- amorphous InGaZnO4 of low density (5.24 g/cm³), O atom (bonded to 1 In and 2 Ga; 3.63 Å from the defect) at an O vacancy holding two H (charge 0; as two H on metals; the missing O was bonded to 2 Ga and 2 Zn; nearest metals Ga at 1.8 Å, Zn at 2.1 Å, Ga at 2.7 Å, Zn at 2.7 Å and Zn at 3.6 Å): r2SCAN meta-GGA (remark: not checked against measurements; a learned potential made the glass; includes a lasting rearrangement of the glass; with the core hole its sign may differ) initial-state O 1s binding-energy shift (relative to its element's mean in the defect-free film) -0.04 eV, initial-state O 1s binding-energy shift (relative to the same atom without the defect) -0.22 eV